First-principles data

r2SCAN meta-GGA predicts that LaPd6Pb (#225) has a density ρ of 11.60 g cm⁻³, a cohesive energy of 4.47 eV/atom and a density of states at the Fermi level of 0.255 per eV per atom.
r2SCAN+U+rVV10 gives Ba3Cr2WO9 (#166) a magnetic moment per atom of 0.00 μB/atom.
r2SCAN+rVV10 predicts that NaFeBr4 (P212121) has a density ρ of 3.70 g cm⁻³, an energy above the lowest-energy combination of other phases of -2 meV/atom and a cohesive energy of 3.05 eV/atom.
rev-vdW-DF2 gives RbSnF3 (#11) a magnetic moment per atom of 0.00 μB/atom.
r2SCAN+rVV10 gives NbO2Br (niobium dioxide bromide) (#40) a volume per atom of 17.3 Å^3/atom.
DFT (PBE) predicts that KAlSeS (#24) has a density ρ of 2.64 g cm⁻³, an energy above the lowest-energy combination of other phases of 19 meV/atom and a cohesive energy of 3.69 eV/atom.
r2SCAN+U predicts that Ni3MnO4 (#221) has a density ρ of 6.37 g cm⁻³ and an energy above the lowest-energy combination of other phases of 38 meV/atom.
r2SCAN+U gives La2MnFeO6 (#14) a maximum altermagnetic spin splitting of 0.14 eV, a mean altermagnetic band splitting of 0.054 eV and an energy of the lowest non-altermagnetic order relative to the lowest altermagnetic order of 3.3 meV per magnetic atom.
r2SCAN meta-GGA gives Ru2MoSb (#139) a ΔE_f of 0.10 eV/atom.
r2SCAN+U predicts that Al3CrO6 (#146) has a B_0 of 250 GPa.
r2SCAN+rVV10 gives Ba2Sb2Se5 (#164) a density ρ of 5.47 g cm⁻³, an energy above the lowest-energy combination of other phases of 153 meV/atom and a cohesive energy of 3.73 eV/atom.
DFT (PBE) gives UPt3Be2 (#191) a volume per atom of 15.2 Å^3/atom.
r2SCAN+rVV10 gives AgAs (#19) a density ρ of 7.34 g cm⁻³, an energy above the lowest-energy combination of other phases of 116 meV/atom and a cohesive energy of 3.00 eV/atom.
r2SCAN+U gives CoSbO4 (#109) (non-spin-polarized) a ΔE_f of -1.44 eV/atom.
r2SCAN+U predicts that RbMnClF3 (#189) has a largest local moment of 3.16 μB, a saturation magnetization of 0.00 T and an energetic preference for ferromagnetism over the lowest-lying alternative ordering of -58 meV per magnetic atom.
r2SCAN+U gives CuNiCl3 (#36) a magnetic moment per atom of 0.00 μB/atom.